[PET-OMAD-S (machine-learned potential)] HfZr4Ag (space group P4/mmm, no. 123): arithmetic mean of the Voigt and Reuss shear moduli = 21.69 GPa, Hill Young's modulus E_H = 60.41 GPa, elastic stiffness coefficient c11 = 126.3 GPa, elastic stiffness coefficient c12 = 60.52 GPa, elastic stiffness coefficient c13 = 92.53 GPa, elastic stiffness coefficient c33 = 101.7 GPa
[r2SCAN] LaTaNbIr2 (space group F222): density ρ = 12.45 g cm⁻³, mean nearest-neighbor separation = 2.756 angstrom, average distance from Ta to its 4 nearest neighbors = 2.584 angstrom, average distance from Nb to its 4 nearest neighbors = 2.584 angstrom
[PBEsol+SOC] CuSiO3 (space group Pmma), -0.5% biaxial strain in the (001) plane (remark: not the ground state): largest atomic spin magnetic moment = 0.634 μ_B, largest magnitude of the atomic orbital moment μ_L = 0.063 μ_B
[LDA] ZnAlAsS (space group R3m, no. 160), cell parameters taken from ZnAlPS: calculated band gap E_g = 1.27 eV
[PBEsol+D3(BJ)] Ba3Sr3AsP2Br3 (space group Cm): formation energy referenced to the R3m phases of BaSrPBr and BaSrAsBr = 0.587 meV/atom
[MACE-MPA-0 (machine-learned potential)] MgCd2Zn3S6 (space group P3m1, no. 156): heat of formation = -0.83 eV/atom
[PBEsol] ordered Mg0.5Cd0.5Cu (space group Fm-3m, no. 225): heat of formation = -0.04 eV/atom
[r2SCAN] InAl3AsP3 (space group R3m, no. 160) (remark: doubtful): c-axis lattice thermal conductivity at 300 K = 16.95 W/m·K
[HISS+SOC] InAl2GaAs2Sb2 (space group Pm, no. 6): calculated band gap E_g = 0.89 eV
[LDA] Cu2Sn (space group Fd-3m, no. 227): heat of formation = 0.05 eV/atom
[PBEsol+D3(BJ)] InGa2N3 (space group I-4m2, no. 119), +3% strain along [001], no Poisson relaxation: calculated band gap E_g = 0.51 eV
[MEAM (force field)] Pt2Cu3 (space group R-3m, no. 166), +2.4% biaxial strain parallel to (0001): wavenumber of the lowest-lying optical phonon at the Brillouin zone centre (negative if imaginary) = 48.38 cm^-1
[PBEsol] VGeSb (space group I4mm, no. 107): volume = 16.8 Å3/atom
[HSE06] TaNi2Al (space group Fm-3m), +0.5% biaxial strain in the (001) plane: calculated band gap E_g = 0.00 eV; vs experiment: unstrained TaNi2Al (Heusler, Fm-3m): band gap 0 eV (a metal, no gap)
[AM05] zinc blende Si0.5Ge0.5, ε_biax = +2% in the (110) plane, all other strains zero: calculated direct band gap = 0.986 eV
[LDA] Cu3TaS4 (space group P-43m, no. 215): calculated band gap E_g = 0.48 eV; vs experiment: band gap 2.75 eV (sulvanite)
[PET-OMat-S (machine-learned potential)] ZrRuTe (space group F-43m), +1.6% uniaxial strain along [111]: volume = 21.2 Å3/atom
[r2SCAN] Zr5TaPd2Zn4 (space group I4/mmm, no. 139): density ρ = 8.560 g cm⁻³, mean nearest-neighbor separation = 2.827 angstrom, lattice constant a = 4.897 angstrom, cell length c = 17.98 angstrom, average distance from Zr to its 8 nearest neighbors = 2.873 angstrom, average distance from Ta to its 8 nearest neighbors = 2.828 angstrom
[r2SCAN] CsRbLi2Br3Cl (space group Amm2, no. 38): CBM effective mass = 0.41 m_0
[mTASK] BaSn2S3 (space group I4/mmm, no. 139): hole eff. mass (directional harmonic avg.) = 0.162 m_0, median optical transition energy E_med = 3.804 eV
[r2SCAN] Sn2V2CGe3 (space group Pmm2, no. 25) (remark: doubtful: it relaxed to a cell whose proportions differ from the given one's by over 8%): volume = 21.7 Å3/atom
[PBEsol] Ba4BiSbO8 (space group Cmmm, no. 65): heat of formation = -2.27 eV/atom
[SCAN+rVV10] WV2C2Si (space group P6_3/mmc, no. 194): heat of formation = -0.28 eV/atom
[BLYP] Zn7P (space group Fm-3m, no. 225), cell parameters taken from Cu7P: electronic DOS in a window of about ±0.2 eV centered on the Fermi energy = 0.282 states/eV per atom